DFT results

## gas-phase conversion of TaBr5 to TaBr4I via protonolysis by HI with release of HBr
transition-state theory with Eckart tunneling on PW6B95-D3(BJ)//ωB97X-D3(BJ) results
remark: the same calculation in ωB97M-V missed its lab check on rates
log₁₀ of the second-order rate constant (cm³ molecule⁻¹ s⁻¹) in the infinite-pressure limit at 100 °C: -15.7
log₁₀ of the second-order rate constant (cm³ molecule⁻¹ s⁻¹) in the infinite-pressure limit at 200 °C: -15.3
log₁₀ of the second-order rate constant (cm³ molecule⁻¹ s⁻¹) in the infinite-pressure limit at 300 °C: -14.9
log₁₀ of the second-order rate constant (cm³ molecule⁻¹ s⁻¹) in the infinite-pressure limit at 400 °C: -14.6

## Zn/Ta co-substituted wurtzite AlN with cation-site fractions of 4.17% Zn and 2.08% Ta, zero external stress, random alloy modelled by one Al45Zn2TaN48 SQS, no domain walls
r2SCAN+rVV10 results
remark: not checked against measurements
e33: 1.56 C/m²
e31: -0.59 C/m²
e15: -0.31 C/m²
piezoelectric modulus e31,f of a laterally clamped film: -1.07 C/m²

## amorphous phase of In-Ga-Zn-O with 3:1:2 cation stoichiometry, In atom (neighbours O at 2.05, 2.06, 2.14, 2.14 and 2.20 Å; nearest metal In at 3.23 Å; 2.59 Å from the defect) at an O vacancy (charge +2; the missing O was bonded to 3 In; nearest metals In at 2.1 Å, In at 2.2 Å, In at 2.6 Å, In at 2.7 Å and Zn at 3.6 Å)
r2SCAN ΔSCF results
remark: not checked against measurements; a learned potential made the glass; without the cell's charged background, about 0.2 eV higher per unit of positive charge
core-electron binding energy shift ΔCEBE of In 3d from the In mean in the defect-free film: 0.46 eV

## amorphous Si3N4 with 4.3 NH2 and 4.3 NH per nm², Hf(NO3)4 adsorbed, 1.16 nm² cell
ωB97M-V//r2SCAN+rVV10 results
remark: not checked against measurements; one patch of a glass that a learned potential made; the slab has a lower form
E_ads of the molecule (negative = bound): -1.97 eV

## diamond-cubic germanium, substitutional Ir impurity, total magnetization (μB): 1 for q = 0, 0 for q = -1
HSE06 hybrid DFT results
remark: the spin is unsure; such values missed their lab check
emission FWHM at 0 K for electron capture in charge state 0: 0.09 eV
free-to-bound emission linewidth at 0 K (hole capture in charge state -1): 0.10 eV

## hydroxylated monoclinic HfO2(001), with 7.6 bridging OH per nm², etch step *Hf + *OH + HI(g) → *Hf-I + H2O(g) (HI turning OH into H2O), 1.06 nm² supercell
transition-state theory on r2SCAN+rVV10 results
remark: not checked against measurements; a barrierless path may exist; the products lie above the transition state
base-10 logarithm of the forward rate per unoccupied site in s⁻¹, from the gas at 1 Torr, 600 °C: 4.3
log10 k (k in s⁻¹) at 25 °C, starting from the adsorbed state: 10.3
log10 k (k in s⁻¹) at 250 °C, starting from the adsorbed state: 11.0
log10 k (k in s⁻¹) at 600 °C, starting from the adsorbed state: 11.3

## I atom transfer from adsorbed SiH3I to the Si-terminated (112) surface of tetragonal WSi2, leaving SiH3*
RPBE//rev-vdW-DF2 results
remark: not checked against measurements
reaction energy for separately adsorbed reactants and products: -1.38 eV

## bare TiN(100) slab, reaction Ru(tmm)(CO)3 → Ru(tmm)(CO)2* + CO* (Ru(tmm)(CO)3 = tricarbonyl(trimethylenemethane)ruthenium) at a full inhibitor layer of ethanol (bound by EtOH → C2H5O* + ½ H2; 6.7 per nm²), surface cell area 1.78 nm²
r2SCAN+rVV10 results
remark: not checked against measurements; its electronic state is in doubt
activation barrier from the adsorbed state: 2.38 eV

## As2 Cs1 Rh2 [I4/mmm, #139], DFT-r2SCAN optimised crystal structure
r2SCAN+SOC results
specific Sharvin conductance, (001) plane: 0.0943 ×10¹⁵ S/m²
specific Sharvin conductance, (100) plane: 0.339 ×10¹⁵ S/m²
specific Sharvin conductance, (110) plane: 0.330 ×10¹⁵ S/m²
specific Sharvin conductance, (101) plane: 0.328 ×10¹⁵ S/m²
specific Sharvin conductance, (111) plane: 0.325 ×10¹⁵ S/m²

## zinc-blende GeSi, Zn-on-Si substitution, ordered host, 1×10²⁰ defects per cm³ in charge state -2, excluding free-carrier scattering
r2SCAN + T-matrix and Boltzmann transport results
remark: this method missed its lab check on dopants that give free carriers; the real, disordered material conducts heat much less well
phonon thermal conductivity kph at 300 K for a Casimir length of 20 nm: 7.95 W/mK
phonon thermal conductivity kph at 300 K for a Casimir length of 100 nm: 16.7 W/mK
phonon thermal conductivity kph at 300 K for a Casimir length of 1000 nm: 32.4 W/mK

## Rh vacancy on the Si-terminated (011) surface of MnP-type RhSi, unreconstructed surface, lowest-energy termination
DFT (PBEsol) results
remark: not checked against measurements
effective formation energy at 300 °C relative to the stoichiometric bulk crystal: 1.47 eV

## gas-phase reaction GeBr4 + H2S → GeBr3(SH) + HBr
transition-state theory on PBE0-D3(BJ) results
remark: not checked against measurements; the barrier from the reactants' complex may be much higher
common logarithm of the pseudo-unimolecular rate constant in s⁻¹ at 200 °C with the co-reactant at 100 Pa: -9.3
common logarithm of the pseudo-unimolecular rate constant in s⁻¹ at 300 °C with the co-reactant at 100 Pa: -7.1
common logarithm of the pseudo-unimolecular rate constant in s⁻¹ at 400 °C with the co-reactant at 100 Pa: -5.5